DFT results

We ran PBEsol on the band of the Si-H stretch of SiH bonded to three Si (one mode per cell) at the reacting site before the step Si-H* + BCl3 → Si-BCl2* + HCl on Si(100)-(2×1), with one H on each dimer atom (1.2 nm² cell) and found that its mean bond length ⟨r⟩ of the stretching bonds is 1.506 Å.

When the band of the N-C stretch of CH3 bonded to N (mixed with the N-C stretch of CH2 bonded to C and N; skeletal bend at Hf bonded to three N and O; the 2nd highest in wavenumber of 3 such; one mode per cell) at the reacting site after the step O-H* + Hf(NEtMe)4 → O-Hf(NEtMe)3* + HNEtMe on amorphous SiO₂ surface with 4.1 OH groups per nm² (A_cell = 1.5 nm²) is calculated with r2SCAN+rVV10 (remark: one small patch, and a learned potential made the glass; the product may have lower forms), the mean bond length ⟨r⟩ of the stretching bonds is 1.455 Å, the Cartesian spring constant between the bonded atoms along the internuclear axis is 19.8 eV/Å² and the contrib. of named motion to band is 36 %.